Formula	Space group	Case	Theory	Result
Ru	-	thin film exposing the (0001) face, ~13 Å thick, outermost Ru replaced by Pd	PBE	electron work function 5.00 eV
Li9Al4 intermetallic	P-1	(110) facet, slab thickness = 8.7 Å	PBE	average DOS within approximately ±0.2 eV of the Fermi level 0.436 states/eV per atom